First-principles data

- BiNi2ScO6 (R3, #146): r2SCAN mean atomic volume 11.3 Å^3/atom
- Pd5InAs (P4/mmm, #123): r²SCAN+rVV10 magnetic moment per atom 0.00 μB/atom
- Y3IrGe3 (C2/m, #12): r2SCAN mean atomic volume 21.2 Å^3/atom
- BaInAlTe4 (I222, #23): r²SCAN+rVV10 calculated bandgap 1.50 eV
- Th2SbN2 (I4/mmm, #139): r2SCAN B0 77 GPa
- CaSb4Te7 (P-3m1, #164): diffusion Monte Carlo on cohesion (with LDA's fixed nodes) diffusion Monte Carlo cohesive energy 2.85 eV/atom
- Ho3ScO6(21-34) (R-3, #148): r²SCAN+rVV10 (remark: 4f levels left out) ionization potential (IP) 5.01 eV
- TiPt5Be4 (P4/mmm, #123): PBEsol+DMFT at 600 K with a fixed double counting magnetic-ion share of the DMFT DOS at the gap edge where that share is smaller (0 if gapless or if a wide band sets the gap) 0.00 %
- Dy4HgS2 (Cmcm, #63): r2SCAN B0 82 GPa
- TaW3 (Immm), (110) surface: r2SCAN work function φ 4.40 eV
- TaFeAs (Pnma, #62): r2SCAN site magnetic moment (max.) 1.49 μB, saturation magnetisation μ_0M_s 0.00 T, unsigned degree of spin polarisation at EF 0.00 %, energy gain of the FM state over the most stable alternative spin configuration -54 meV per magnetic atom
- Li2VF6 (P42/mnm): the RPA on the spins' coupling (on r²SCAN+U's orbitals) (remark: too small to rank the orders) RPA energy difference ΔE = E(AFM) − E(FM) 0.0 meV per magnetic atom
- SbAsTe3 (C2/m, #12): r²SCAN+rVV10 mean atomic volume 31.4 Å^3/atom
- Mg2NCl (R-3m, #166), compare: mixture: PBEsol against the same mixture relaxed again energy above the competing phase assemblage at the GGA-PBEsol level -8 meV atom⁻¹
- beta-Na3PS4(411): r²SCAN+rVV10 (remark: may be polar) surface energy per unit area 0.60 J m⁻²
- Sr4NdMn5O15 (C2/m, #12): r2SCAN mean atomic volume 11.0 Å^3/atom